{"formula": "wadeite (K2ZrSi3O9)", "case": "electron carriers", "xc": "HSE06 + spin-orbit coupling", "(PF/τ)_max (300 K) [×10¹⁰ W/(m K² s)]": 3.8}
{"formula": "CaAl4Si2O10(OH)2", "sg": "Cc", "case": "electron carriers", "xc": "r2SCAN + spin-orbit coupling", "(PF/τ)_max (300 K) [×10¹⁰ W/(m K² s)]": 2.8, "(PF/τ)_max (600 K) [×10¹⁰ W/(m K² s)]": 7.4, "(PF/τ)_max (900 K) [×10¹⁰ W/(m K² s)]": 13}
{"formula": "Ba2WO5", "sg": "Pnma", "case": "holes", "xc": "r2SCAN + spin-orbit coupling", "remark": "The holes are so heavy that they may hop rather than move in bands, which the calculation assumes", "(PF/τ)_max (300 K) [×10¹⁰ W/(m K² s)]": 11}
{"formula": "LiSrAs", "sg": "Pnma", "case": "holes", "xc": "HSE06 + spin-orbit coupling", "(PF/τ)_max (900 K, abs(S) ≥ 100 μV/K) [×10¹⁰ W/(m K² s)]": 27}
{"formula": "K2P3", "sg": "Fmmm", "case": "electron carriers", "xc": "HSE06 + spin-orbit coupling", "(PF/τ)_max (300 K) [×10¹⁰ W/(m K² s)]": 8.0, "(PF/τ)_max (600 K) [×10¹⁰ W/(m K² s)]": 23, "(PF/τ)_max (900 K) [×10¹⁰ W/(m K² s)]": 38}
{"formula": "half-Heusler TiIrSb", "sg": "F-43m", "case": "holes", "xc": "HSE06 + spin-orbit coupling", "(PF/τ)_max (300 K, abs(S) ≥ 100 μV/K) [×10¹⁰ W/(m K² s)]": 11}
{"formula": "β-La2WO6", "case": "electron carriers", "xc": "DFT-HSE06", "remark": "The electrons are so heavy that they may hop rather than move in bands, which the calculation assumes", "(PF/τ)_max (300 K) [×10¹⁰ W/(m K² s)]": 4.5, "(PF/τ)_max (600 K) [×10¹⁰ W/(m K² s)]": 4.3, "(PF/τ)_max (900 K) [×10¹⁰ W/(m K² s)]": 4.2}
{"formula": "Sr3In4Pb", "sg": "Cmcm", "case": "electron carriers", "xc": "r2SCAN + spin-orbit coupling", "remark": "The undoped crystal's own electrons and holes change the coefficient by 10 μV/K or more up to 10²¹ per cm³ at 300 K, up to 10²¹ at 600 K and up to 10²¹ at 900 K, and the second set's often at heavier doping and lower temperature too. Those values, of which some even have their sign reversed, hang on the overlap, and on giving electrons and holes the same relaxation time. r2SCAN can close a real gap. HSE06 gives these bands no gap", "(PF/τ)_max (600 K) [×10¹⁰ W/(m K² s)]": 2.7, "(PF/τ)_max (900 K) [×10¹⁰ W/(m K² s)]": 2.7}
{"formula": "TcP3", "sg": "Pnma", "case": "holes", "xc": "HSE06 + spin-orbit coupling", "(PF/τ)_max (300 K, abs(S) ≥ 100 μV/K) [×10¹⁰ W/(m K² s)]": 7.0}
{"formula": "Ba2SnS3F2", "sg": "Pnma", "case": "holes", "xc": "r2SCAN + spin-orbit coupling", "(PF/τ)_max (300 K) [×10¹⁰ W/(m K² s)]": 9.1, "(PF/τ)_max (600 K) [×10¹⁰ W/(m K² s)]": 18, "(PF/τ)_max (900 K) [×10¹⁰ W/(m K² s)]": 23}
{"formula": "Bi4GeTe6S", "sg": "P-3m1", "case": "electrons", "xc": "HSE06 + spin-orbit coupling", "(PF/τ)_max (300 K) [×10¹⁰ W/(m K² s)]": 2.7, "(PF/τ)_max (600 K) [×10¹⁰ W/(m K² s)]": 5.9, "(PF/τ)_max (900 K) [×10¹⁰ W/(m K² s)]": 13}
{"formula": "HgGa4As4S", "sg": "R3m", "case": "holes", "xc": "r2SCAN + spin-orbit coupling", "remark": "The undoped crystal's own electrons and holes change the coefficient by 10 μV/K or more up to 10¹⁸ per cm³ at 900 K, and the second set's often at heavier doping and lower temperature too. Those values hang on the gap, and on giving electrons and holes the same relaxation time. r2SCAN usually makes a gap too narrow. HSE06 gives these bands a gap of 1.01 eV", "(PF/τ)_max (600 K) [×10¹⁰ W/(m K² s)]": 19, "(PF/τ)_max (900 K) [×10¹⁰ W/(m K² s)]": 39}